Calculated properties

| Compound | Case | Theory | Remark | Bond length d(Si-O) [Å] | Si–N(ads) bond length [Å] |
|---|---|---|---|---|---|
| low-cristobalite SiO₂ (101) facet terminated by single silanols at 4.9/nm² | surface Si atom (bonded to 3 O, and to N of the adsorbate; 1.4 Å below the adsorbate-free surface's top heavy atom) beside the adsorbed product of the step OH* + aniline → NHPh* + H2O, coverage 0.61 per nm² | r2SCAN+rVV10 | the product may have lower forms | 1.62 | 1.71 |